Computed values

Cu₂O in Pn-3m, Cl–H complex (Cl_{O}–Hᵢ), most stable geometry for each charge state / DFT (r2SCAN) (remark: the supercell may bias an open shell's anisotropy; not checked against measurements) / biaxial strain coefficient of the defect formation energy ((001) plane, tensile positive), lowest value over all orientations, charge state -1, Fermi energy at the valence-band edge 8 meV/% / (dE_f/dε_∥)_max over orientations, (001) biaxial strain, tension positive, q = -1, EF = E_VBM 11 meV/% / rate of change of the formation energy with uniaxial-stress tensile strain along [110], q = -1, Fermi energy at the valence band edge, lowest value over orientations -49 meV/% / strain coefficient of the formation energy (tension positive) for uniaxial loading along [110] with free lateral relaxation, most positive over orientations, charge -1, Fermi level at EV 54 meV/%
amorphous Si₃N₄ with NH₂ and NH surface densities of 4.3 and 4.3 nm⁻², respectively, C atom (bonded to 2 H and 2 C; one of 2 alike) of intact adsorbed butanal, adsorbed at a surface density of 0.86 × 10¹⁴ per cm² / r2SCAN ΔSCF on r2SCAN+rVV10 geometries (remark: not checked against measurements; one small patch, and a learned potential made the glass; the surface is metastable, as it has a lower form; at best metastable, as a reacted form is lower) / core-level C 1s binding-energy shift (relative to C bonded to 2 H and 2 C in gaseous butanal, 1.52 and 1.52 Å from its heavy neighbours) -1.33 eV / initial-state part of the C 1s shift (relative to C bonded to 2 H and 2 C in gaseous butanal, 1.52 and 1.52 Å from its heavy neighbours) -0.26 eV / final-state (screening) part of the C 1s shift (relative to C bonded to 2 H and 2 C in gaseous butanal, 1.52 and 1.52 Å from its heavy neighbours) -1.07 eV
surface decomposition of SiHF* to SiF* + H* on the Si termination of Mo₃Si(110) / rev-vdW-DF2 / Si-H bond length in the transition state (breaking bond) 2.45 angstrom / modulus of the imaginary harmonic frequency of the transition structure on a rigid slab 434 cm^-1 / net Bader charge of the adsorbate at the transition state -0.38 e / ZPE correction to Ea,fwd -0.07 eV
gas-phase reaction Ru(acnac)3 → Ru(acnac)2 + acnac, acnac: 4-methylamino-3-penten-2-onato / a collision-limit estimate on ωB97M-V//PBE0-D3(BJ) (remark: not checked against measurements) / log10 of an upper bound on the high-pressure rate constant in s⁻¹ at 200 °C -13.6 / log10 of an upper bound on the high-pressure rate constant in s⁻¹ at 300 °C -7.4 / log10 of an upper bound on the high-pressure rate constant in s⁻¹ at 400 °C -3.1
CH₃C(CH)NC on the Co/Si-terminated (100) surface of CoSi / r2SCAN+rVV10//rev-vdW-DF2 (remark: the same calculation in rev-vdW-DF2 missed its lab check; the slab's lower magnetic state isn't used) / ΔEf (vs. CH₄(g), NH₃(g), H₂(g)) 5.26 eV
H₂ dissociation (H₂* → 2 H*) on Mo(110) with 1.7 preadsorbed (CH₃)₃CN per nm², slab cell with a surface area of 1.75 nm² / harmonic transition-state theory on RPBE//rev-vdW-DF2 / log10 of the reverse rate constant in s⁻¹ at 300 °C, per site at unit coverages 4.3 / log₁₀ of the reaction probability per gas-surface collision at 300 °C, without blocking by the layer -0.3
a-SiO₂ with a surface OH coverage of 4.1 per nm², reaction [C2H2N3]* + Ru(EtCp)2 → EtCp* + [C2H2N3]Ru(EtCp) (Ru(EtCp)2 = bis(ethylcyclopentadienyl)ruthenium) at a full inhibitor layer of 1,2,4-triazole (bound by triazole + OH* → C2H2N3* + H2O; 3.4 per nm²), less one molecule per cell,, 1.45 nm² supercell, gas pressure 10 Pa / transition-state theory on rev-vdW-DF2//r2SCAN+rVV10 (remark: not checked against measurements; a higher saddle may lie on the way; from a constrained structure, not a true saddle; one patch of a glass that a learned potential made; the slab has a lower form; with estimated vibrations) / log10 of the rate constant from the adsorbed state in s⁻¹ at 250 °C -23.5
AlTiN₂ in I4₁/amd, Zn at the Ti position (ZnTi), ordered alloy / PBEsol on r2SCAN geometries (remark: not checked against measurements) / heat of solution of zinc (references: bulk Zn and bulk Ti) 3.62 eV
amorphous InGaZnO4, O atom (neighbours Ga at 1.82 Å (which has 4 O), Zn at 1.90 Å (4 O), Zn at 2.05 Å (4 O); 2.6 Å from the defect) at interstitial H (charge -1; as H on metal; nearest metals In at 1.8 Å, In at 1.9 Å, Ga at 3.1 Å, Ga at 3.2 Å and Zn at 3.4 Å) / LAK on r2SCAN geometries (remark: such values missed their lab check; a learned potential made the glass; usually not the lowest form at this charge; includes a lasting rearrangement of the glass) / ¹⁷O quadrupole coupling C_Q (eQV_zz/h) -3.74 MHz / electric-field-gradient (EFG) asymmetry η 0.77
reaction Ru(CH3NC(CH3)NCH2)(Me-amd)* → Ru(Me-amd)* + CH3NC(CH3)NCH2* on Al-terminated RuAl(100), Me-amd: N,N'-dimethylacetamidinate / rev-vdW-DF2 (remark: the barrier may be far too high, as the path may not begin at the reactant's lowest pose) / Ru-N bond length in the transition state (breaking bond) 3.14 angstrom / modulus of the imaginary harmonic frequency of the transition structure on a rigid slab 48 cm^-1 / net Bader charge of the adsorbate at the transition state -3.35 e / ZPE correction to Ea,fwd -0.04 eV
clean (111) facet of Cu, inhibitor layer of butylamine (bound by BuNH2 → C4H10N* + ½ H2), lateral cell area 1.48 nm², 0.7 molecules per square nanometre / r2SCAN+rVV10 / van der Waals footprint of the molecules as a fraction of the surface area 0.20 / largest opening diameter 8.7 angstrom / mean z_top of the molecules above the surface 5.0 angstrom
gas-phase ion-pair formation e⁻ + BH2Ph → BHPh⁺ + H⁻ + e⁻ / ωB97M-V//ωB97X-D3(BJ) (remark: not checked against measurements) / thermodynamic threshold energy at 0 K 10.15 eV
chlorine-passivated silicon (001) surface with 2×1 periodicity, reaction SiH4(g) + Cl* → H* + SiH3Cl(g) (exchange with a surface group; the two bonds swap partners) at a surface Si atom, in-plane supercell area 2.36 nm² / r2SCAN+rVV10 (remark: not checked against measurements) / activation energy from the adsorbed state 1.57 eV / energy of the transition state above the separated reactants 1.44 eV / ΔE‡_rev (adsorbed products) 1.37 eV
Zn/Nb co-doped rocksalt GaN with 25% Zn and 12.5% Nb on the cation sites, fully relaxed Ga₃₀Zn₁₂Nb₆N₄₈ supercell, one special quasi-random structure / r2SCAN+rVV10 (remark: not checked against measurements) / a-axis lattice parameter 4.282 angstrom
hcp Co in P6₃/mmc, substitutional Nb (NbCo) / RPBE (remark: this method missed its lab check) / Ω_rel 6.0 Å³ / strain derivative of the formation energy under tensile biaxial strain in the (001) plane -107 meV/% / formation energy change per unit tensile strain under [100] uniaxial stress -30 meV/%
amorphous mixed oxide of indium, gallium and zinc in the atomic proportions 2:1:1, In atom (neighbours O at 2.04, 2.08, 2.10 and 2.34 Å; H at 1.88 Å; nearest metal Ga at 3.14 Å; 1.88 Å from the defect) at an O vacancy holding two H (charge +2; as one H on metal and a hydroxyl; the missing O was bonded to 4 In; nearest metals In at 2.0 Å, In at 2.3 Å, In at 2.4 Å, In at 2.7 Å and In at 3.6 Å) / LAK ΔSCF on r2SCAN geometries (remark: not checked against measurements; a learned potential made the glass; without the cell's charged background, about 0.2 eV higher per unit of positive charge) / In 3d binding energy relative to the average for indium in the defect-free film 0.16 eV